Computed values

Crystal; Case; Theory; Remark; Core-level Cl 2p3/2 binding-energy shift (relative to Cl bonded to B in gaseous BCl3, after adding the adsorbate-free surface's work function) [eV]; Initial-state part of the Cl 2p3/2 shift (relative to Cl bonded to B in gaseous BCl3, after adding the adsorbate-free surface's work function) [eV]; Final-state (screening) part of the Cl 2p3/2 shift (relative to Cl bonded to B in gaseous BCl3, after adding the adsorbate-free surface's work function) [eV]
adsorbate-free Ir(111); "Cl atom (in BCl2; bonded to B) of the adsorbed product of the step BCl3 → BCl2* + Cl*, adsorption density 0.98 nm⁻²"; r2SCAN ΔSCF on r2SCAN+rVV10 geometries; "not checked against measurements; the product may have lower forms"; -2.98; -0.20; -2.78